| compound | system | functional | remark | energy relative to the polar Pca21 film [meV per formula unit] |
|---|---|---|---|---|
| Hf0.5Zr0.5O2 in the tetragonal P42/nmc phase with 12.5% cerium substitution on the cation sublattice | clamped to the polar phase's (001) plane at -2% biaxial strain, in its own lowest orientation, one quasi-random Hf14Zr14Ce4O64 cell | DFT (LDA) | the same calculation in r2SCAN+rVV10 missed its lab check | -6.6 |
| antipolar orthorhombic (Pbca) ZrO2 with uncompensated vacancies on 3.12% of the O sites | clamped to the polar phase's (111) plane at +2% biaxial strain, in its own lowest orientation, Zr32O62 cell | DFT (LDA) | not checked against measurements | -5.5 |
| polar orthorhombic HfO2 with Ti substituting for 12.5% of the cations | clamped to the polar phase's (001) plane at 0% biaxial strain, in its own lowest orientation, one quasi-random Hf28Ti4O64 cell | DFT-PBEsol | not checked against measurements | 0.0 |
| tetragonal (P42/nmc) ZrO2 with Sn on 6.25% of the cation sites | clamped to the polar phase's (111) plane at 0% biaxial strain, in its own lowest orientation, one quasi-random Zr30Sn2O64 cell | HSE06 on r2SCAN+rVV10 geometries | the same calculation in r2SCAN+rVV10 missed its lab check | 28.8 |
| t-Hf0.5Zr0.5O2:Ca (P42/nmc) with 6.25% Ca on the cation sublattice and 3.12% charge-compensating V_O on the O sublattice | clamped to the polar phase's (001) plane at +2% biaxial strain, in its own lowest orientation, one quasi-random Hf15Zr15Ca2O62 cell | DFT-r2SCAN | the same calculation in r2SCAN+rVV10 missed its lab check; the tetragonal cell is distorted, and is tetragonal only on average | -0.6 |
| t-HfO2:Sc (P42/nmc) with 6.25% Sc on the cation sublattice and 1.56% charge-compensating V_O on the O sublattice | clamped to the polar phase's (111) plane at +2% biaxial strain, in its own lowest orientation, one quasi-random Hf30Sc2O63 cell | DFT-PBEsol | the same calculation in r2SCAN+rVV10 missed its lab check; the tetragonal cell is distorted, and is tetragonal only on average | 21.8 |
| tetragonal (P42/nmc) ZrO2 with Ba on 6.25% of the cation sites and compensating vacancies on 3.12% of the O sites | clamped to the polar phase's (111) plane at -2% biaxial strain, in its own lowest orientation, one quasi-random Zr30Ba2O62 cell | HSE06 on r2SCAN+rVV10 geometries | the same calculation in r2SCAN+rVV10 missed its lab check; the tetragonal cell is distorted, and is tetragonal only on average | -26.6 |